Calculated properties

- Fe3Al2Si4 [Cmcm]: r²SCAN mean linear thermal expansion (1000 K) 10.1 ppm/K, mean linear thermal expansion (1300 K) 10.3 ppm/K